| Compound | Symmetry | Case | Theory | Remark | Result |
|---|---|---|---|---|---|
| MgSnO2 | P3m1 | on the lattice of MgZnO2 | GGA-PBE | - | density of states within about 0.2 eV of the Fermi energy 0.134 states/eV per atom |
| SnGe4Si7 | Cm | - | PET-MAD-S 1.6 (machine-learned potential) | without LO-TO splitting | maximum zone-center phonon frequency (no LO-TO splitting) 480 1/cm |
| ScTlS2 | P63/mmc | +1% biaxial strain in the (10-10) plane | GGA-PBEsol | - | lowest optical-branch frequency at the BZ center (negative for an imaginary mode) 33.05 1/cm; mean clamped-ion dielectric constant 9.301; directionally averaged long-wavelength refractive index 3.050 |
| AlB3N4 | P-6m2 | - | PBE0 | - | computed E_gap 5.60 eV |